First-principles data

Calculations on SrCu2Zn3 intermetallic in Cmcm, #63 with r²SCAN yield a real part of the dielectric constant at a wavelength of 633 nm of -13 and an imaginary part of the dielectric function at 633 nm of 9.8. Calculations on CeCdSn2 intermetallic in P4/mmm, #123 with r²SCAN yield a real part of the dielectric constant at a wavelength of 633 nm of -9.9 and an imaginary part of the dielectric function at 633 nm of 21. With r²SCAN, we obtain for Mg5RuZn6 in Cmmm a real part of the dielectric constant at a wavelength of 633 nm of -10 and an imaginary part of the dielectric function at 633 nm of 31. Calculations on ordered NiTe0.5Se0.5 in Amm2, #38 with r²SCAN yield a real part of the dielectric constant at a wavelength of 633 nm of -5.5 and an imaginary part of the dielectric function at 633 nm of 14. Calculations on the silver bismuth iridium oxide AgBi2IrO6 in R3, #146 with r²SCAN yield a real part of the dielectric constant at a wavelength of 633 nm of 4.1 and an imaginary part of the dielectric function at 633 nm of 2.8. With r²SCAN, we obtain for Mn2VAl intermetallic in Fm-3m, #225 a real part of the dielectric constant at a wavelength of 633 nm of 5.1 and an imaginary part of the dielectric function at 633 nm of 15. Calculations on LaMg6Sn6 intermetallic in Immm, #71 with r²SCAN yield a real part of the dielectric constant at a wavelength of 633 nm of -4.5 and an imaginary part of the dielectric function at 633 nm of 30. With r²SCAN, we obtain for PdPt8Cu2 intermetallic in C2/m, #12 a real part of the dielectric constant at a wavelength of 633 nm of -22 and an imaginary part of the dielectric function at 633 nm of 24.